hexagonal Cu₂V (space group P6/mmm, No. 191); HSE; density of electronic states g(E) within roughly 0.2 eV on either side of the Fermi level 0.216 states/eV per atom; mean Fermi speed 5.358 10⁵ m/s
cubic GaPtGe (space group F4̄3m, No. 216), (1 1 0)-oriented surface, film 10.5 angstroms in thickness; GGA-PBEsol (remark: doubtful); density of electronic states g(E) within roughly 0.2 eV on either side of the Fermi level 0.397 states/eV per atom
orthorhombic CuGe₂As₃ (space group Imm2, No. 44); LDA; density of electronic states g(E) within roughly 0.2 eV on either side of the Fermi level 0.122 states/eV per atom
hexagonal ZnV₄C₂S (space group P6̄m2, No. 187), (112̄0)-oriented surface, film 6.0 angstroms in thickness; HSE; density of electronic states g(E) within roughly 0.2 eV on either side of the Fermi level 0.480 states/eV per atom